Li2CdSnBr6 (space group R3), -0.75% biaxial strain in the (10-10) plane
functional: DFT-HSE06
calculated band gap: 3.31 eV

BeCN2 (space group I-42d), at 6 GPa
functional: evGW0@PBEsol
calculated band gap: 6.86 eV

L12 trinickel aluminide, -1% uniaxial strain along [001]
functional: DFT-r2SCAN
calculated band gap: 0.00 eV
experiment: unstrained Ni3Al (Cu3Au type, Pm-3m): band gap = 0 eV (a metal, no gap)

InGaAl2N4 (space group C2/m), at 5 GPa
functional: DD-RSH-CAM
calculated band gap: 4.04 eV